Calculated properties

1. In2Al4N3P3 (Cm): MACE-MPA-0 (machine-learned potential) bulk modulus 102 GPa
2. ordered Hf0.5Ti1.5P (I4mm): HSE06 hybrid DFT bulk modulus 167 GPa
3. iron iridium gallium silicide (Fe4Ir2GaSi) (P-4m2): PET-OMat-S (machine-learned potential) bulk modulus 184 GPa
4. intermetallic SrEu4Mg (P4/mmm): MACE-MPA-0 (machine-learned potential) bulk modulus 15 GPa
5. BaScSiF (P4/nmm): SevenNet-0 (machine-learned potential) bulk modulus 47 GPa
6. intermetallic Ni2CoAl4 (R-3m): MACE-MPA-0 (machine-learned potential) (remark: doubtful: it relaxed to a cell whose proportions differ from the given one's by over 8%) bulk modulus 106 GPa
7. intermetallic NbCoCu4 (F-43m), on the lattice of NbIrCu4: r2SCAN meta-GGA bulk modulus 163 GPa
8. Sr2Cu2Cr2TeS5 (Pm), on the lattice of Ba2Cu2Cr2TeS5: PET-OMat-S (machine-learned potential) bulk modulus 38 GPa